Computed values

| Formula | Symmetry | System | Functional | Remark | Result |
|---|---|---|---|---|---|
| α-quartz SiO₂ | - | carbon-on-silicon substitution next to a missing oxygen atom, charge -1, spin 1/2, about C1 symmetry, nucleus: O with 1 C at 1.35 Å and 1 Si at 1.69 Å, 1.35 Å from the atom with the most spin | PBEsol on HSE06 geometries | - | isotropic hyperfine interaction with the oxygen-17 nucleus -26.7 MHz; b(¹⁷O) in A∥ = a + 2b -18.9 MHz; ¹⁷O quadrupole coupling constant -8.56 MHz; ∫(ρ↑ − ρ↓) dV over the atom's Voronoi cell 0.110 electrons |
| monoclinic HfO₂ | P2₁/c | oxygen self-interstitial, charge +1, spin 1/2, about C1 symmetry, nucleus: O with 1 O at 1.38 Å and 3 Hf at 2.17 to 2.34 Å, 1.38 Å from the atom with the most spin | r2SCAN on HSE06 geometries | in a test radical the isotropic part was over 25% off the all-electron value | isotropic hyperfine interaction with the oxygen-17 nucleus -23.7 MHz; b(¹⁷O) in A∥ = a + 2b -28.5 MHz |